Calculated properties

compound	space group	functional	mean atomic volume [Å3/atom]
NaLa(CO3)2	Pmc21	r²SCAN+rVV10	11.8
Ga8Ag7NaO16	P1, no. 1	r²SCANh	13.5